Th8C [Fm-3m] / r2SCAN / atomic volume: 29.6 A^3/atom
GdPdSb [P63mc] / r2SCAN / net spin moment: 0.00 μB per atom
Mn3Fe2Se6 [P-3m1] / r2SCAN / energy advantage of parallel spin alignment over the best alternative arrangement: -223 meV per magnetic atom
CoB3P5 [Pmma], no spin / PBE / density ρ: 3.67 g/cm^3 / cohesive energy Ec: 4.97 eV per atom / DOS at EF: 0.11 per eV per atom
Mn3F8 [P2] / r²SCAN+U+rVV10 / largest atom-resolved magnetic moment: 4.15 μB / μ_0M_s: 1.07 T / energy advantage of parallel spin alignment over the best alternative arrangement: 7 meV per magnetic atom
KAlH4 [I41/a] / PBE / heat of formation: -0.20 eV per atom [observed: KAlH4 (Pnma): formation enthalpy = -183.7 kJ/mol (single crystal, 298 K)]
Mg4NiSiH4 [Amm2] / r2SCAN / heat of formation: -0.24 eV per atom
VMn2P [Fm-3m] / r2SCAN / net spin moment: 0.00 μB per atom
Ca4In2Te5 [R-3m] / r2SCAN / energy relative to the most stable decomposition products: 36 meV atom⁻¹ / cohesive energy Ec: 3.68 eV per atom
HoHg2 [P6/mmm] / PBE / density ρ: 13.02 g/cm^3 / energy relative to the most stable decomposition products: 5 meV atom⁻¹ / DOS at EF: 0.58 per eV per atom
OsOCl2 [Immm] / r²SCAN+rVV10 / net spin moment: 0.00 μB per atom
Ta2Nb2O5F10 [Imm2] / r²SCAN+rVV10 / theoretical E_gap: 2.12 eV
ordered Rb0.5Li0.5LuS2 [R-3m] / DD-r²SCANH with spin-orbit coupling / theoretical E_gap: 3.70 eV
VW4C5 [P-6m2] / r2SCAN / shear modulus: 253 GPa / E: 619 GPa
PtPb2 [I4/mmm] / PBE / density ρ: 12.98 g/cm^3 / energy relative to the most stable decomposition products: 70 meV atom⁻¹ / cohesive energy Ec: 3.91 eV per atom / DOS at EF: 0.64 per eV per atom
half-Heusler TiIrSn, no spin / r2SCAN / heat of formation: -0.66 eV per atom
AcCuO3 [Pm-3m] / r2SCAN / atomic volume: 12.0 A^3/atom
Cs3NiCoO5 [P3m1] / r2SCAN (remark: the magnetic order is undecided) / net spin moment: 0.20 μB per atom
CrB-type ZrPt / r2SCAN / net spin moment: 0.00 μB per atom
antifluorite Li2S / r2SCAN / shear modulus: 35.3 GPa / E: 83 GPa
Ca2PbCl6 [Immm] / a fit to the RPA's screening (on r²SCAN's bands) / screening parameter: 1.27 Å⁻¹
PrHfAs [P4/nmm] / r²SCAN+rVV10 / heat of formation: -1.05 eV per atom
Co2OCl2 [P-3m1] / r²SCAN+rVV10 / largest atom-resolved magnetic moment: 2.53 μB / μ_0M_s: 0.00 T
CsNaO [Cmcm] / r2SCAN / atomic volume: 25.5 A^3/atom
Cu2V3Cl8 [R-3m] / r²SCAN+rVV10 / heat of formation: -1.40 eV per atom
CaCd2As2 [P-3m1] / HSEsol / theoretical E_gap: 0.97 eV
NaGaSe2 [Pna21] / PBE / atomic volume: 28.1 A^3/atom
Rb2LiAs [Cmcm] / HSE06 / theoretical E_gap: 1.29 eV
barium monoferrite (BaFe2S4) / r2SCAN / largest atom-resolved magnetic moment: 3.16 μB / μ_0M_s: 0.00 T
RbTlIn2S4 [P4/mcc] / r2SCAN / net spin moment: 0.00 μB per atom
HfRe2 [P63/mmc] / PBEsol / atomic volume: 16.9 A^3/atom
HfOS [P3m1] / r²SCAN+D4 / density ρ: 7.31 g/cm^3 / energy relative to the most stable decomposition products: 217 meV atom⁻¹